DFT results

[DFT-r2SCAN] V_O with added H near the a-Al₂O₃/a-InGaZnO₄ interface, 2.5 Å into the a-InGaZnO₄ from interface 2 (remark: one site in one model; the defect moves or rebonds away from this site; a lower state of another sort isn't counted; a lower structure may be missing; the passivant doesn't stay bonded at the defect; includes a wider rearrangement of the stack; not checked against measurements): energy change on passivation, atoms exchanged with H₂ molecules, Fermi level at midgap of amorphous InGaZnO₄ (negative if exothermic) = -1.09 eV
[r2SCAN+rVV10] O dangling bond (backed by one Al) with added H near the interface of amorphous Al2O3 on monolayer MoS2, 0.3 Å into the a-Al₂O₃ from interface 2 (remark: one site in one model; includes a wider rearrangement of the stack; a lower structure may be missing; not checked against measurements): passivation energy relative to molecular H₂, EF at mid-gap of single-layer MoS₂, negative when exothermic = -2.00 eV
[DFT-r2SCAN] an N vacancy with added H near the interface of Al2O3 on GaN(0001), 1.5 Å into the GaN from interface 1, the Ga face, (0001), of GaN against Al2O3 (remark: one site in one model; the defect moves or rebonds away from this site; includes a wider rearrangement of the stack; the passivant doesn't stay bonded at the defect; its depth differs with its charge; not checked against measurements): passivation reaction energy Er (products minus reactants) using H₂ molecules as the reference, with the Fermi level halfway between the GaN band edges = 0.25 eV
[DFT-HSE06] B on Si's site with added H near the interface of pseudomorphic Si0.75Ge0.25 on Si(001), in the silicon, 0.7 Å away from interface 1 (remark: one site in one model; not checked against measurements): passivation reaction energy Er (products minus reactants) using H₂ molecules as the reference, with the Fermi level halfway between the Si₀.₇₅Ge₀.₂₅ band edges = 0.71 eV
[DFT-HSE06] an O vacancy with added H near the interface of amorphous HfO2 on amorphous InGa3Zn2O8, 2.0 Å into the amorphous HfO2 from interface 1 (remark: one site in one model; includes a wider rearrangement of the stack; a lower structure may be missing; the passivant doesn't stay bonded at the defect; its depth differs with its charge; not checked against measurements): energy change on passivation, atoms exchanged with H₂ molecules, Fermi level at midgap of amorphous InGa₃Zn₂O₈ (negative if exothermic) = -1.84 eV
[HISS] Si vacancy with added 2 H near the interface of HfO2/SiO2 on Si0.75Ge0.25(001) strained to Si, interface 1 (upper (001) face of Si₀.₇₅Ge₀.₂₅ under SiO₂), 3.1 Å into Si₀.₇₅Ge₀.₂₅ (remark: one site in one model; a nearby site is lower; a lower state of another sort isn't counted; not checked against measurements): passivation reaction energy Er (products minus reactants) using H₂ molecules as the reference, with the Fermi level halfway between the Si₀.₇₅Ge₀.₂₅ band edges = -2.12 eV